First-principles data

formula; space group; functional; calculated band gap [eV]
orthorhombic PtRu3; Imm2; HSE06; 0.00